Computed values

MnCo2Al4 [R-3m, #166] | r2SCAN | ΔHf: -0.41 eV per atom
Cu2CdO4 [I41/amd] | r2SCAN+U | ΔHf: -0.78 eV per atom